DFT results

crystal; symmetry; system; theory; remark; result
tantalum nitride (TaN); P-6m2, #187; (10-10) cleavage with F replacing N atoms at the fracture plane, WC-type structure, 2.95 F per nm² or 1 per 4 primitive surface cells, neutral cell, cleaved between planes 1.70 Å apart, N-terminated on one side and Ta-terminated on the other; RPBE on rescaled r²SCAN geometries; "not checked against measurements; may be of another magnetic state; the clean faces are a reconstruction, which may need heat to form"; "change in the relaxed work of separation per F atom (its segregation energy from the crystal to the new surface, negative if it embrittles) -4.47 eV; relative change in the relaxed work of separation (from the pure crystal's) -71.1 %; relaxed work of separation (both faces together) 0.842 J/m²"
SnS-type GeS monolayer; -; at -4% biaxial strain, in a form that is relaxed from a start with the two planes slid opposite ways, and the metals close together between the chalcogens, on the polar form's lattice; DFT (PBEsol); not checked against measurements; energy relative to the polar form 68.20 meV per 4-atom cell
unsupported (10-10) film of hexagonal (P-3m1) La2O3, 4 cation layers thick; -; Miller indices referred to a 3.9 × 3.9 × 6.1 Å cell, 2×1 surface cell, 2 H2O adsorbed per 48 Å² cell on each surface; HSE06 on r²SCAN+rVV10 geometries; "not checked against measurements; sensitive to the arrangement of H"; magnitude of the difference between its faces' vacuum levels 0.21 eV
Ru(0001), with a quarter layer of O in hcp hollows (2×2); -; "Br atom (bonded to Ti, and to 2 Ru of the surface; Br-Ti 2.86 Å, Br-surface Ru 2.61 to 2.62 Å) of intact adsorbed TiBr4, coverage 0.99 per nm²"; r²SCAN ΔSCF on r²SCAN+rVV10 geometries; "not checked against measurements; partly dissociated, with a bond stretched by over 18%; at best metastable, as a reacted form is lower; a bond of the surface opens"; "core-level Br 3d5/2 binding-energy shift (relative to Br bonded to Ti in gaseous TiBr4, after adding the adsorbate-free surface's work function) -1.88 eV; initial-state part of the Br 3d5/2 shift (relative to Br bonded to Ti in gaseous TiBr4, after adding the adsorbate-free surface's work function) 0.68 eV; final-state (screening) part of the Br 3d5/2 shift (relative to Br bonded to Ti in gaseous TiBr4, after adding the adsorbate-free surface's work function) -2.56 eV"
α-quartz silica; -; Li_i–B_Si center, charge +1, spin 1/2, about C1 symmetry, nucleus: Si with 4 O at 1.59 to 1.67 Å, 1.67 Å from the atom with the most spin; DD-PBE0 on HSE06 geometries; the isotropic part lacks core polarization; "isotropic ²⁹Si hyperfine coupling a 35.7 MHz; axial ²⁹Si hyperfine coupling b (A∥ = a + 2b) -0.78 MHz"
bare Rh(111) slab; -; "W atom (in Cl4W; bonded to 4 Cl, and to 3 Rh of the surface) of the adsorbed product of the step WCl5 → WCl4* + Cl*, areal coverage of 1.01 per square nanometer"; r²SCAN ΔSCF on r²SCAN+rVV10 geometries; "not checked against measurements; the product may have lower forms; less sure for a transition metal in a compound"; "core-level W 4f7/2 binding-energy shift (relative to W bonded to 6 F in gaseous WF6, after adding the adsorbate-free surface's work function) -8.23 eV; initial-state part of the W 4f7/2 shift (relative to W bonded to 6 F in gaseous WF6, after adding the adsorbate-free surface's work function) -3.62 eV; final-state (screening) part of the W 4f7/2 shift (relative to W bonded to 6 F in gaseous WF6, after adding the adsorbate-free surface's work function) -4.61 eV"
fluorine-terminated m-HfO2(001) with a bridging F density of 7.6 nm⁻²; -; "surface Hf atom (bonded to 4 O and 2 F, and to O of the adsorbate; 1.0 Å below the adsorbate-free surface's top heavy atom; one of 2 alike) beside reacted Si(OEt)4 (split into C6H15O3Si (on Hf and O) and C2H5O (on Hf)), areal coverage of 0.95 per square nanometer"; PBEsol ΔSCF on r²SCAN+rVV10 geometries; "its lab check passed, but had no case like this; one of several forms of this termination; the surface is metastable, as it has a lower form; other products may be lower; less sure for a transition metal in a compound"; core-level Hf 4f7/2 binding-energy shift (relative to the substrate's own line) 0.20 eV
amorphous oxide of In and Ga in the atomic ratio 1:2; -; "Ga atom (neighbours O at 1.87, 1.87, 1.87 and 1.99 Å; H at 1.78 Å; nearest metal In at 3.00 Å; 1.78 Å from the defect) at interstitial H (charge -1; as H on metal; nearest metals Ga at 1.8 Å, In at 2.0 Å, In at 2.7 Å, Ga at 3.2 Å and In at 3.4 Å)"; r2SCAN meta-GGA; "such values missed their lab check; a learned potential made the glass; usually not the lowest form at this charge"; "quadrupole coupling C_Q of ⁷¹Ga -17.0 MHz; field-gradient asymmetry η 0.18"
reaction Si3H8* → SiH3SiH2* + SiH3* on Ni/Si-terminated NiSi(111) precovered with 1.9 (EtCp) per nm²; -; simulation cell of 1.54 nm² in the surface plane; harmonic transition-state theory on r²SCAN+rVV10//rev-vdW-DF2; "the same calculation in rev-vdW-DF2 missed its lab check on clean surfaces' barriers; the barrier may be too high, as the path starts above the reactants' lowest state; the saddle has no imaginary mode on a rigid slab; an earlier saddle may be higher"; "log10 of the forward rate constant in s⁻¹ (200 °C) 3.7; log10 of the forward rate constant in s⁻¹ (300 °C) 5.2; log10 of the forward rate constant in s⁻¹ (400 °C) 6.2; log10 of the backward rate constant in s⁻¹ (300 °C, per site at unit coverages) -7.0; log10 of the reaction probability per collision from the gas (300 °C, if the layer doesn't block it) -5.5"
F atom transfer from adsorbed Al(CH3)F2 to the Al-terminated NiAl(100) surface, leaving Al(CH3)F*; -; -; harmonic transition-state theory on rev-vdW-DF2; this method missed its lab check on barriers; "log10 of the forward rate constant in s⁻¹ (200 °C) 8.7; log10 of the forward rate constant in s⁻¹ (300 °C) 9.4; log10 of the forward rate constant in s⁻¹ (400 °C) 10.0; log10 of the backward rate constant in s⁻¹ (300 °C, per site at unit coverages) 9.7; log10 of the reaction probability per collision from the gas (300 °C) 0.0"
Zn(C2H5)F(a) → ZnF(a) + C2H5(a) on the platinum (111) surface; -; -; harmonic transition-state theory on RPBE//rev-vdW-DF2; the saddle is mainly another motion than the bond's breaking; "log10 of the forward rate constant in s⁻¹ (200 °C) 10.7; log10 of the forward rate constant in s⁻¹ (300 °C) 11.1; log10 of the forward rate constant in s⁻¹ (400 °C) 11.3; log10 of the backward rate constant in s⁻¹ (300 °C, per site at unit coverages) 1.1; log10 of the reaction probability per collision from the gas (300 °C) -3.7"
bare molybdenum (110) substrate; -; band of the scissor of CH2 bonded to three Mo (one mode per cell) at the reacting site after the step Me* → CH2* + H* (earlier: Me is adsorbed alone), lateral cell size 1.1 nm²; rev-vdW-DF2; "not checked against measurements; the product may have lower forms"; infrared intensity (per cell, field normal to the surface) 6.2 km/mol
SiH3CH3* → CH3* + SiH3* on the (100) face of CoSi, Co/Si-terminated, with 3.4 CH2CHCH2 nm⁻² preadsorbed; -; simulation cell of 1.17 nm² in the surface plane; RPBE//rev-vdW-DF2; "not checked against measurements; the layer rearranges into a higher form than its reference, and a lower one may exist"; reaction energy (each species adsorbed separately) 0.53 eV
the reaction AlI3* → AlI2* + I* on Al/Co-terminated CoAl(110) precovered with 3.3 CH2CHCH2 per nm²; -; 0.91 nm² cell; harmonic transition-state theory on r²SCAN+rVV10//rev-vdW-DF2; "the same calculation in rev-vdW-DF2 missed its lab check on clean surfaces' barriers; the barrier may be too high, as the path starts above the reactants' lowest state; the saddle has no imaginary mode on a rigid slab; the slab's lower magnetic state isn't used; may be too fast, as any rise to the separated fragments isn't counted"; "log10 of the forward rate constant in s⁻¹ (200 °C) -1.6; log10 of the forward rate constant in s⁻¹ (300 °C) 0.7; log10 of the forward rate constant in s⁻¹ (400 °C) 2.4; log10 of the reaction probability per collision from the gas (300 °C, if the layer doesn't block it) 0.0"
amorphous oxide of Ga and Zn in the atomic ratio 5:1; -; "O atom (bonded to 3 Ga; 3.67 Å from the defect) at an O vacancy (charge 0; the missing O was bonded to 3 Ga; nearest metals Ga at 1.5 Å, Ga at 1.6 Å, Ga at 2.8 Å, Ga at 3.1 Å and Ga at 3.7 Å)"; LAK on r²SCAN geometries; "such values missed their lab check; a learned potential made the glass"; quadrupole coupling C_Q of ¹⁷O 4.53 MHz
(2×2) reconstruction of clean InAs(111)B; -; reaction Ga(C2H5)3(g) → Ga(C2H5)2* + C2H5* (dissociative adsorption) at two atoms of one trimer (bare As and bare As), 1.92 nm² slab cell; ωB97M-V//r²SCAN+rVV10; "r2SCAN+rVV10 missed its lab check on barriers; other bonds change too"; reverse barrier 0.89 eV
CoH(PF3)4* on Si-terminated CoSi2(111) precovered by N(CH3)2* at 2.7 nm⁻²; -; simulation cell of 1.49 nm² in the surface plane; r²SCAN+rVV10//rev-vdW-DF2; the same calculation in rev-vdW-DF2 missed its lab check on clean surfaces; "adsorption energy (negative if bound) -0.93 eV; change in adsorption energy from the clean surface (positive if weaker) -0.32 eV"
Ge(001)–GeO2 interface; -; "O vacancy (charge 0; 3.5 Å into the amorphous GeO2 from the interface; nearest its centre are Ge at 1.4 Å, Ge at 1.4 Å and O at 2.6 Å) in a stack"; PBEsol on HSE06 geometries; "atoms' shifts narrowly missed their lab check; one small model of the interface"; "initial-state Ge 2p binding-energy shift caused by the defect (mean over 2 atoms 1.4 Å from the defect's centre) 0.10 eV; initial-state O 1s binding-energy shift caused by the defect (one atom 2.6 Å from the defect's centre, the lower in value of 2 sorts there) -0.08 eV; initial-state O 1s binding-energy shift caused by the defect (mean over 2 atoms 2.6 Å from the defect's centre, the higher in value of 2 sorts there) -0.01 eV; initial-state O 1s binding-energy shift caused by the defect (one atom 2.7 Å from the defect's centre) -0.01 eV; initial-state O 1s binding-energy shift caused by the defect (one atom 2.8 Å from the defect's centre) -0.12 eV; initial-state O 1s binding-energy shift caused by the defect (one atom 2.9 Å from the defect's centre) -0.01 eV"
hexagonal wurtzite CdSe (P6₃mc) containing 4.9×10²⁰ In per cm³ on Cd sites, 2.78% of them; -; r2SCAN+rVV10-optimized lattice of the undoped material, ordered uncharged dopants; r2SCAN meta-GGA; not checked against measurements; change from spin-orbit coupling in the Fermi level's depth in the band (undoped host with as many electrons in rigid bands) 0.002 eV
clean (0001)-oriented α-Al2O3 surface; -; "surface Al atom (bonded to 3 O, and to O of the adsorbate; 0.2 Å above the adsorbate-free surface's top heavy atom; one of 3 alike) beside intact adsorbed dicobalt hexacarbonyl tert-butylacetylene, areal coverage of 0.73 per square nanometer"; HSE06 ΔSCF on r²SCAN+rVV10 geometries; "its lab check passed, but had no case like this; a bond of the surface opens"; core-level Al 2p3/2 binding-energy shift (relative to the substrate's own line) 0.26 eV
an extra Pd atom in amorphous HfO2; -; mean over cells' lowest sites; r²SCAN+rVV10 on r²SCAN geometries; "not checked against measurements; a learned potential made the glass"; "transition level above valence band (+2/+1) 1.54 eV; transition level above valence band (+1/0) 1.81 eV"
Hf2Si2O5N2 in the amorphous state; -; one H2O molecule, at one cell's bottleneck, in a ring of 2 Hf, 4 Si, 1 N and 5 O atoms, centred 1.72 Å from the nearest atom of the undisturbed glass, closest contact H to O 1.38 Å, at the transition state; r²SCAN+rVV10; "a learned potential made the glass; for the intact gas, which may also react with the glass"; "harmonic wavenumber of the guest with the glass held still (7th highest mode) 530 cm-1; harmonic wavenumber of the guest with the glass held still (8th highest mode) 370 cm-1"
SiH3CH3* on Si-terminated NiSi2(111) precovered by CO* at 7.8 nm⁻²; -; simulation cell of 1.15 nm² in the surface plane; rev-vdW-DF2; "an adsorbed state may be short-lived; the layer has a lower arrangement that the search missed; the layer is metastable"; "net Bader charge on the adsorbate 0.02 e; work function change on adsorption -0.12 eV; highest harmonic wavenumber of the adsorbate 3036 cm-1"
amorphous Si3N4 surface terminated with 4.3 NH2 and 4.3 NH per nm²; -; "etch step (*N)SiF3 + HF(g) + NH3(g) → *NH + NH3(g) + SiF4(g) (HF breaking the last Si-N back bond, with NH3 as the proton's relay; once the site has reacted with 2 HF), four-coordinate Si site, Si-F = 1.58/1.58/1.58 Å and Si-N = 1.67 Å in the initial state, 1.67 Å bond dissociates, 1.16 nm² periodic cell"; r²SCAN+rVV10; "its edge-sharing tetrahedra may be unusually reactive; one patch of a glass that a learned potential made; one site of one small amorphous model; the surface is metastable, as it has a lower form"; length of the new N-H bond in the product 1.01 Å
palladium (Pd); Fm-3m, #225; vacancy-trapped fluorine, F in 12-fold Pd coordination; RPBE on rescaled r²SCAN geometries; "not checked against measurements; run without spin, though r2SCAN would give the crystal moments"; "binding energy of interstitial F to the vacancy (positive if they attract, without zero-point energy) 2.20 eV; binding energy of interstitial F to the vacancy (positive if they attract, with zero-point energy from r2SCAN) 2.25 eV"
rearranged bare monoclinic ZrO2(001) after replacement of 5.6 O/nm² with 2 Cl each; -; removal of one surface atom as ZrCl4(g), lateral cell area of 1.07 nm²; r²SCAN+rVV10; "not checked against measurements; a rebuilt layer, which a real surface needn't reach; an upper bound"; removal energy (at the easiest site found, with any ligands taken from the surface) 2.99 eV
hydroxylated anatase TiO2(001) slab with 4.7 terminally bound OH per nm² of surface; -; "Zr atom (in C11H24N3Zr; bonded to 3 N and 5 C, and to O of the surface) of reacted ZrCp(NMe2)3 (turned into C11H24N3Zr (with H from the slab, on O)), areal coverage of 0.78 per square nanometer"; HSE06 ΔSCF on r²SCAN+rVV10 geometries; "not checked against measurements; the real surface's full reconstruction is left out; other products may be lower; less sure for a transition metal in a compound"; core-level Zr 3d5/2 binding-energy shift (relative to Zr bonded to 3 N and 5 C in gaseous ZrCp(NMe2)3) 0.47 eV
added Mo atom in a-SrTiO3; -; charge state +1, EF at midgap, averaged over the lowest-energy site of each cell; PBEsol on r²SCAN geometries; "not checked against measurements; a learned potential made the glass"; "solution energy (against bulk Mo) 1.64 eV; solution energy (against a free Mo atom) -5.48 eV"
bixbyite indium oxide; Ia-3, #206; N_O–Ga_In center, charge 0, spin 1/2, on the In site with 6 O at a mean 2.19 Å, about C1 symmetry, nucleus: Ga with 4 O at 1.97 to 2.25 Å and 1 N at 2.00 Å, part of the defect, 2.0 Å from the atom with the most spin; DD-PBE0 on HSE06 geometries; the isotropic part lacks core polarization; "isotropic ⁶⁹Ga hyperfine coupling a -119 MHz; axial ⁶⁹Ga hyperfine coupling b (A∥ = a + 2b) -1.22 MHz"
diffusion of the interstitial O along the Σ5 (310)[001] symmetric tilt grain boundary in θ-CuAl2; -; -; r2SCAN meta-GGA; not checked against measurements; segregation energy from the same defect in bulk CuAl2 (negative if bound) -0.18 eV
(110)-oriented rutile SnO2 with a bare surface; -; reaction Sn* + 4 Htfac(g) → Sn vacancy holding 4 H + Sn(tfac)4(g) (tfac = trifluoroacetylacetonate) at a top Sn atom (originally bonded to 5 O), lateral cell area of 1.29 nm²; ωB97M-V//r²SCAN+rVV10; "r2SCAN+rVV10 missed its lab check on which materials etch; sensitive to the slab's thickness"; overall reaction energy per atom removed -1.83 eV
diamond cubic silicon; -; Fe_i–Au_Si center, charge +1, spin 1, about Cs symmetry, nucleus: Au with 4 Si at 2.33 to 2.49 Å and 1 Fe at 2.59 Å, part of the defect, 2.59 Å from the atom with the most spin; PBEsol on HSE06 geometries; "transition-metal guests' couplings missed their lab check; another electronic state than HSE06's; may be spin-contaminated; the orbital term is left out, and may be large"; "isotropic ¹⁹⁷Au hyperfine coupling a 30.9 MHz; axial ¹⁹⁷Au hyperfine coupling b (A∥ = a + 2b) -3.28 MHz"